DFT results

orthorhombic SrPd2Tl2(012) slab (Pnma, No. 62) by r²SCAN -> surface energy 0.68 J/m2